Computed values

- TaNbPt2S6Se2 (space group Cm), -3% biaxial strain in the (001) plane: rVV10 (remark: without LO-TO splitting) highest zone-center phonon frequency 387 cm-1
- MgCdZn2Te4 (space group I-42m): PET-MAD-S 1.6+D3(BJ) (machine-learned potential) elastic constant C44 24.34 GPa, Poisson's ratio (Hill average) 0.317, longitudinal speed of sound in a polycrystal 3.594 km/s, transverse speed of sound in a polycrystal 1.859 km/s, elastic Debye temperature 197.8 K
- SnPbSi6 (space group P-42m): DFT (PBEsol) shear modulus (Hill average) 41.67 GPa, Young's modulus (Hill average) 104.7 GPa, elastic constant C11 111.8 GPa, elastic constant C12 51.95 GPa, elastic constant C13 51.11 GPa, elastic constant C33 113.9 GPa
- L12 Pt3Cu (space group Pm-3m): rSCAN computed band gap 0.00 eV
- A15 V3Ir, +3.6% biaxial strain in the (111) plane: r2SCAN meta-GGA (remark: without LO-TO splitting) highest zone-center phonon frequency 318 cm-1
- ordered PtSi0.75Ge0.25 (space group R3m): HSE06 hybrid DFT formation energy -0.59 eV/atom
- Co6ZnGaGe4 (space group P6/mmm): HSE12s (remark: doubtful: the cell isn't fully relaxed) net magnetic moment 0.96 μB/atom
- CaC2N2SeS (space group P-1): optB88-vdW (remark: doubtful: it includes the strain energy of another functional's geometry) formation energy -0.50 eV/atom
- Sn3Ge3Se2Te4 (space group Cm): DFT (PBEsol) lattice constant a 21.91 Å, lattice constant b 4.220 Å, lattice constant c 7.453 Å, density 6.335 g/cm³, mean distance to the nearest neighbour 2.870 Å, β of the conventional cell 109.1 °
- NaO3 (space group P2_1): r2SCAN meta-GGA lattice constant a 4.348 Å, lattice constant b 4.096 Å, lattice constant c 6.124 Å, density 2.270 g/cm³, mean distance to the nearest neighbour 1.598 Å, β of the conventional cell 107.8 °
- TiNiCuIn (space group F-43m): HSE06 hybrid DFT lowest optical phonon at the zone centre (negative if imaginary) 135.0 cm⁻¹
- Al5P2AsSb2 (space group R3m): PET-MAD-S 1.6 (machine-learned potential) (remark: without LO-TO splitting) highest zone-center phonon frequency 434 cm-1